| Formula | Space group | Case | Functional | Remark | Result |
|---|---|---|---|---|---|
| GaP | F-43m | substitutional Si on the P site at the P-core 30° Shockley partial, Burgers vector 1/6⟨112⟩, line along ⟨110⟩, glide plane (111), core structure: glide set, with its core atoms paired along the line, one defect per 15.4 Å of line | HSE06 on r2SCAN geometries | not checked against measurements | most stable charge state (at the core, Fermi level at mid-gap) -1 e; most stable charge state (in the bulk, Fermi level at mid-gap) -1 e; transition level above the bulk valence band (0/-1, in the bulk) 0.14 eV |
| excess Mo atom in non-crystalline Ge2As3Se5 | - | Fermi level at mid-gap | r²SCAN | not checked against measurements; a learned potential made the glass; no lower charge was tried; the guest binds to a flaw of the glass in some cells | most stable charge state 0.00 e |
| low-density amorphous SiO2 with a single Ir interstitial | - | Fermi level at mid-gap | r²SCAN | not checked against measurements; the glass is a bond-switching model | most stable charge state 0.00 e |
| excess Ir atom in non-crystalline ZrSiO4 | - | Fermi level at mid-gap | DD-PBE0 on r2SCAN geometries | not checked against measurements; a learned potential made the glass | most stable charge state 1 e |
| extra Ir atom in borophosphosilicate glass with 3 B and 2 P per 14 Si | - | Fermi level at mid-gap | DD-PBE0 on r2SCAN geometries | not checked against measurements; the glass is a bond-switching model | most stable charge state 1 e |
| Ge | Fd-3m | interstitial Ag at the 30° Shockley partial, Burgers vector 1/6⟨112⟩, line along ⟨110⟩, glide plane (111), core structure: glide set, with its core atoms paired along the line, one defect per 16.1 Å of line | HSE06 on r2SCAN geometries | not checked against measurements; an electronic state is unsure | most stable charge state (at the core, Fermi level at mid-gap) 1 e; most stable charge state (in the bulk, Fermi level at mid-gap) 1 e |
| isolated Ni atom dissolved in a-SiOₓ of composition x = 1.5 | - | Fermi level at mid-gap | r²SCAN | not checked against measurements; the glass is a bond-switching model | most stable charge state 0.00 e |
| SiC | F-43m | substitutional As on the Si site at the Si-core 90° Shockley partial, Burgers vector 1/6⟨112⟩, line along ⟨110⟩, glide plane (111), core structure: glide set, with the double-period reconstruction, one defect per 12.3 Å of line | HSE06 on r2SCAN geometries | not checked against measurements | most stable charge state (at the core, Fermi level at mid-gap) 1 e; most stable charge state (in the bulk, Fermi level at mid-gap) 1 e |
| excess In atom in non-crystalline La2Si2O7 | - | Fermi level at mid-gap | r²SCAN | not checked against measurements; a learned potential made the glass | most stable charge state 1 e |
| an extra Rh atom in amorphous SiOₓ with x = 1.75 | - | Fermi level at mid-gap | r²SCAN | not checked against measurements; the glass is a bond-switching model | most stable charge state 0.00 e |
| GaAs | F-43m | Mg substituting for Ga at the As-core vacancy-type Frank partial dislocation, Burgers vector 1/3⟨111⟩, line along ⟨110⟩, fault plane (111), lowest core structure found, one defect per 16.0 Å of line | HSE06 on r2SCAN geometries | not checked against measurements | most stable charge state (at the core, Fermi level at mid-gap) -1 e; most stable charge state (in the bulk, Fermi level at mid-gap) -1 e |
| interstitial Ga impurity in hydrogenated silicon carbonitride dielectric (amorphous SiCN:H, [H] = 21 at.%) | - | Fermi level at mid-gap | PBEsol on r2SCAN geometries | not checked against measurements; the glass is a bond-switching model; the guest binds to a flaw of the glass in some cells | most stable charge state 1 e |
| isolated Y atom dissolved in a-SiOₓ of composition x = 1.5 | - | Fermi level at mid-gap | PBEsol on r2SCAN geometries | not checked against measurements; the glass is a bond-switching model | most stable charge state 1 e |
| excess Ni atom in non-crystalline Ga2O3 | - | Fermi level at mid-gap | HSE06 on r2SCAN geometries | not checked against measurements; a learned potential made the glass | most stable charge state 2 e |